DFT results

[r²SCAN] gallium(III) phosphide in F4̄3m, zinc interstitial at the Ga-core 30-degree Shockley partial, Burgers vector 1/6⟨112⟩, line along ⟨110⟩, glide plane (111), core structure: glide set, with its core atoms paired along the line, one defect per 15.4 Å of line: shortest interatomic distance to Zn at the core in charge state 0 = 2.32 Å, net atomic charge of Zn at the dislocation core from Löwdin population analysis, charge state 0 = 1.29 e, separation between the most favourable binding site and the centre of the dislocation core in charge state 0 = 3.1 Å, percentage excess in Voronoi volume, in the pristine core, at its preferred site in charge state 0 = 4.4 %